{"compound": "manganese distannide", "space_group": "I4/mcm", "method": "r²SCAN", "electric field gradient Vzz at Mn [×10²¹ V/m²]": -2.76, "asymmetry parameter η of the Mn EFG tensor": 0.00, "magnitude of CQ(Mn) [MHz]": 22.0, "highest ν_NQR(Mn) [MHz]": 6.60, "electric field gradient Vzz at Sn [×10²¹ V/m²]": -15.2, "asymmetry parameter η of the Sn EFG tensor": 0.93}
{"compound": "Ag2RuF8", "space_group": "C2/m", "method": "r²SCAN", "electric field gradient Vzz at Ag [×10²¹ V/m²]": 6.18, "asymmetry parameter η of the Ag EFG tensor": 1, "electric field gradient Vzz at Ru [×10²¹ V/m²]": 2.93, "asymmetry parameter η of the Ru EFG tensor": 0.04, "magnitude of CQ(Ru) [MHz]": 32.6, "highest ν_NQR(Ru) [MHz]": 9.77}
{"compound": "LaCu2Ga2", "space_group": "P4/nmm", "method": "r²SCAN", "electric field gradient Vzz at La [×10²¹ V/m²]": 5.62, "asymmetry parameter η of the La EFG tensor": 0.00, "magnitude of CQ(La) [MHz]": 28.0, "highest ν_NQR(La) [MHz]": 6.00}
{"compound": "CaHfBr6", "space_group": "P-31m", "method": "r²SCAN+rVV10", "electric field gradient Vzz at Ca [×10²¹ V/m²]": -2.02, "asymmetry parameter η of the Ca EFG tensor": 0.00, "magnitude of CQ(Ca) [MHz]": 2.00, "highest ν_NQR(Ca) [MHz]": 0.428, "electric field gradient Vzz at Hf [×10²¹ V/m²]": -3.62, "asymmetry parameter η of the Hf EFG tensor": 0.00}